r2SCAN+rVV10 predicts that one Xe atom on free-standing monolayer h-BN with a six-atom hole (one ring) whose 6 rim atoms each carry one H (at the transition state for passing through) (remark: within the noise) has an imaginary wavenumber along the path with the sheet held still of 44 cm-1.